First-principles data

HSE run on P4SiSnZn2 in I-4 finished: net magnetization = 0.0 μ_B/atom
r2SCAN+rVV10 run on Si2SeS in P21/m finished: net magnetization = 0.0 μ_B/atom
r²SCAN run on O6OsSr2Y in P4/mnc finished: net magnetization = 0.0 μ_B/atom
r²SCAN run on rock salt barium polonide finished: net magnetization = 0.0 μ_B/atom
r²SCAN run on K5Te3 in I4/m finished: net magnetization = 0.0 μ_B/atom